| Compound | Symmetry | Functional | Result |
|---|---|---|---|
| SbAsTeSe2 | R3m, no. 160 | r2SCAN+rVV10 | m*_DOS (electrons) 0.12 m₀; effective conduction band density of states (300 K) 1.1e+18 cm⁻³; spacing of the two lowest CBs 0.47 eV; hole effective mass mh* 0.25 m₀; m*_DOS,h 0.25 m₀; effective DOS Nv (T = 300 K) 3.1e+18 cm⁻³ |
| Rb2BiUTe4 | P2/m, no. 10 | r2SCAN+rVV10 | m*_DOS (electrons) 0.41 m₀; effective conduction band density of states (300 K) 6.7e+18 cm⁻³; energy separation to the next conduction band of the same spin 0.00 eV; hole effective mass mh* 4.8 m₀; m*_DOS,h 6.0 m₀; effective DOS Nv (T = 300 K) 3.7e+20 cm⁻³ |
| C17H10BrNO4 | P2_1, no. 4 | r2SCAN+rVV10 | m*_DOS (electrons) 13 m₀; effective conduction band density of states (300 K) 1.1e+21 cm⁻³; spacing of the two lowest CBs 0.00 eV; hole effective mass mh* 28 m₀; m*_DOS,h 10 m₀; effective DOS Nv (T = 300 K) 8.1e+20 cm⁻³ |
| K2Ge2Se5 | P2_1/m, no. 11 | r2SCAN+rVV10 | m*_DOS (electrons) 0.59 m₀; effective conduction band density of states (300 K) 1.1e+19 cm⁻³; spacing of the two lowest CBs 0.22 eV; hole effective mass mh* 2.6 m₀; m*_DOS,h 5.8 m₀; effective DOS Nv (T = 300 K) 3.5e+20 cm⁻³ |
| Sr3Ca5Mn5Ti3O24 | P1, no. 1 | r2SCAN+U | m*_DOS (electrons) 1.3 m₀; effective conduction band density of states (300 K) 3.6e+19 cm⁻³; energy separation to the next conduction band of the same spin 0.01 eV; hole effective mass mh* 4.4 m₀; m*_DOS,h 6.6 m₀; effective DOS Nv (T = 300 K) 4.2e+20 cm⁻³ |
| Np3PuO8 | Pm-3m, no. 221 | r2SCAN | m*_DOS (electrons) 4.4 m₀; effective conduction band density of states (300 K) 2.4e+20 cm⁻³; energy separation to the next conduction band of the same spin 0.04 eV; energy distance to the bottom of the conduction band of opposite spin 0.63 eV; hole effective mass mh* 2.4 m₀; m*_DOS,h 1.6 m₀ |
| potassium pyrovanadate | C2/m, no. 12 | r2SCAN | m*_DOS (electrons) 5.0 m₀; effective conduction band density of states (300 K) 2.8e+20 cm⁻³; spacing of the two lowest CBs 0.02 eV; hole effective mass mh* 5.8 m₀; m*_DOS,h 5.2 m₀; effective DOS Nv (T = 300 K) 3e+20 cm⁻³ |
| Sr9Cr5O18 | Cmc21 | r2SCAN+U | m*_DOS (electrons) 10 m₀; effective conduction band density of states (300 K) 8.3e+20 cm⁻³; energy separation to the next conduction band of the same spin 0.00 eV; energy distance to the bottom of the conduction band of opposite spin 1.22 eV; hole effective mass mh* 25 m₀; m*_DOS,h 6.6 m₀ |